{"compound": "InLa7", "space_group": "Fm-3m", "method": "r2SCAN", "elastic modulus c11 [GPa]": 37.8, "elastic modulus c12 [GPa]": 24.5, "elastic modulus c44 [GPa]": 24.4}